Simulation summary

| Formula | Symmetry | System | observed | Method | Remark | Result |
|---|---|---|---|---|---|---|
| BaNa2K2Sb2 | P-6m2 | - | - | HSE | - | theoretical band gap 1.2 eV |
| NaIrPbH6 | P4/nmm | - | - | r²SCAN | - | energy of formation -0.2 eV/atom |
| ReWO6 | Fm-3m | - | - | r²SCAN | - | volume 13 Å³/atom |
| CdY4Cl12 | C2/m | - | - | HSE | - | theoretical least direct gap 0.97 eV |
| BiAsTe2Se | R3m | - | - | r2SCAN+rVV10 | - | net moment 0.0 μB/atom |
| sodium hexafluoroantimonate | P312 | - | - | r²SCAN | - | largest coupling of a longitudinal thickness vibration 0.1 %; largest longitudinal piezoelectric strain coefficient 6.6 pC/N; largest longitudinal piezoelectric stress coefficient 0.03 C/m²; largest transverse coefficient e31,f of a clamped film 0.20 C/m²; largest longitudinal piezoelectric voltage coefficient 186.6 mV m/N; largest harvesting figure e31,f²/ε 1.2 GPa |
| KAlWO5 | P21/m | - | - | r²SCAN | - | energy of formation -2.6 eV/atom |
| CoCeSi2 | Cmcm | - | - | phonons alone in PBEsol, at 300 K | - | mean free path of electrons at 300 K 5.2 nm |
| AcCa2HF6 | Imm2 | - | - | r²SCAN | - | volume 13 Å³/atom |
| CuTaO2F2 | Cmcm | - | - | r2SCAN+rVV10 | - | net moment 0.0 μB/atom |
| PbTlTe2F2 | P4mm | - | - | r2SCAN+rVV10 | - | share of sunlight that a flat surface absorbs 39 %; plasmonic quality −ε1/ε2 at 1550 nm 4.68; reflectance at 1550 nm 70 %; contrast of the reflectance between polarisations at 1550 nm 77 points |
| PbAlLa | I41md | - | - | r²SCAN | - | energy of formation -0.5 eV/atom |
| Ag2MoO3(TeO3) | R3 | - | - | r²SCAN | - | energy of formation -1.2 eV/atom |
| Na2CdZnP2 | Pmmn | - | - | HSE | - | theoretical least direct gap 1.26 eV; density 3.64 g/cm³; energy above competing phases 38 meV/atom |
| In2Ag4Sr | I4/mmm | - | - | r²SCAN | - | energy of formation -0.2 eV/atom |
| Al2CuMo2B2 | Cmmm | - | - | r²SCAN | - | bulk modulus 204 GPa |
| BiMnCrS4 | P2/m | - | - | r2SCAN+rVV10 | - | density 5.31 g/cm³; energy above competing phases 236 meV/atom; cohesive energy 3.79 eV/atom; states at Fermi level 0.19 per eV per atom |
| GaAuBa | P63/mmc | - | - | r²SCAN | - | density 7.83 g/cm³; cohesive energy 3.42 eV/atom; states at Fermi level 0.866 per eV per atom |
| TiPd2Te2 | P-3m1 | - | - | GGA-PBEsol | - | volume 23 Å³/atom |
| MoAsP | Cmc21 | - | - | r2SCAN, Reuss's bound at 300 K | - | Reuss bulk modulus at 300 K by r2SCAN 162 GPa |
| Ba2Bi2O2S3 | C2/m | - | - | r²SCAN | without LO-TO splitting | top optical phonon 568 cm-1 |
| SnSrSeS | P4mm | gap: own, wavelength: 589, thickness: 500 | - | r2SCAN with independent particles and r2SCAN+rVV10's gap, where absorption reaches 1 per μm | - | photon energy at which absorption reaches 1 per μm 0.32 eV |
| Ca2Mg2GeSi | P4mm | - | - | HSE | - | theoretical band gap 0.5 eV |
| iodine pentoxide | Cm | - | I2O5 (P21/c): density 4.98 g/cm³ (298 K) | r²SCAN | - | density 4.32 g/cm³; cohesive energy 2.57 eV/atom |